Computed values

Formula, Symmetry, Case, Functional, Remark, Result
SnGeSe₂, P2₁/m, "freestanding sheet, 2 layers", vdW-DF-cx, -, electron affinity 4.02 eV
Pb₂SnGeS₄, Pm, -, optB88-vdW, -, hole mass (harmonic mean over directions) 0.573 m_e
Hf₃SnO₈, I-42m, -, PBE, doubtful: the cell and its end members may not have kept one structure, energy of mixing from HfO2 and SnO2 in the P42/nmc structure -12.28 meV/atom
(100) Ni₂MnGa surface, I4/mmm, 5.6 Å film, PBEsol, -, surface energy 2.12 J/m²